## PZO in #167
GW (G0W0 from r²SCAN) results
theoretical band gap: 4.10 eV

## LiInMo3O8 in P3m1
HSE06 hybrid DFT results
theoretical band gap: 2.68 eV

## Li2OsO5 in #9
HSE06 hybrid DFT results
theoretical band gap: 2.87 eV

## LiScPo2 in #164
r²SCAN+rVV10 results
theoretical band gap: 0.59 eV